Simulation summary

Formula  Symmetry  System  Method  Remark  Hf 4f core-level shift (CLS) referenced to the ideal bulk crystal [eV]
monoclinic hafnia  P2_1/c  Lu_Hf-V_O complex, charge -1, on the O site with 4 Hf at 2.14 to 2.25 Å, atom: Hf with 6 O at 2.05 to 2.23 Å, 2.2 Å from the defect  HSE06 ΔSCF on r2SCAN geometries  such values missed their lab check, which had only other elements; the frozen core may make Hf's shifts 10 to 20% too large  -0.98